First-principles data

Q: What does HSE06 on r²SCAN geometries give for an O atom (of a hydroxyl; neighbours Zn at 2.04 Å (which has 5 O), Ga at 2.17 Å (6 O), In at 2.32 Å (6 O); H at 0.986 Å; 0.99 Å from the defect) at interstitial H (charge +1; as a hydroxyl; nearest metals Zn at 2.2 Å, In at 2.6 Å, Ga at 2.7 Å, In at 2.8 Å and Ga at 2.9 Å) in amorphous InGaZnO4 (remark: such values missed their lab check; a learned potential made the glass)?
A: The C_Q(¹⁷O) is -4.91 MHz and the EFG tensor asymmetry is 0.53.